GeSi5 in Imm2, at 8 GPa
functional: DFT-PBEsol
average volume per atom: 19 Å³/atom